PBE-D4 run on Cu on framework Ga in siliceous CHA zeolite with 0 Ge finished: magnitude of the N2 adsorption energy = 88.8 kJ mol⁻¹, magnitude of the CO2 adsorption energy = 41.4 kJ mol⁻¹, mass per unit volume = 1.68 g/cm³, maximum diameter of a sphere that can diffuse through = 3.3 Å